Compound, Space group, Case, Theory, Remark, Highest Γ-point phonon frequency [1/cm]
Pb4SnSe2Te3, R3m, -1.5% biaxial strain in the (0001) plane, MACE-MPA-0 (machine-learned potential), without LO-TO splitting, 154
τ-manganese aluminum, -, +0.5% uniaxial deformation along [100], HISS, doubtful; without LO-TO splitting, 269
TiAsH, F-43m, -, rVV10, without LO-TO splitting, 309
In4C3, R-3m, -, DFT-PBEsol, without LO-TO splitting, 538